First-principles data

compound & case & theory & local magnetic moment on the solute atom [μ_B] & defect-induced change in total magnetic moment [μ_B] \\
\hline
fcc Ni & Pd–vacancy pair (VNi–PdNi), ground-state configuration along the migration path & RPBE & 0.2 & -0.9 \\